Computed values

When Ni(UO2)2(AsO4)2·12H2O in P-1 is calculated with r²SCAN+U+rVV10, the n-type DOS effective mass is 34 mₑ, the electron effective density of states (Nc) at room temperature is 4.9e+21 per cm³, the energy difference from the first conduction band to the next with the same spin is 0.00 eV, the energy of the opposite-spin conduction band minimum above the CBM is 0.00 eV, the m*_DOS,h is 14 mₑ and the NV (300 K) is 1.3e+21 per cm³.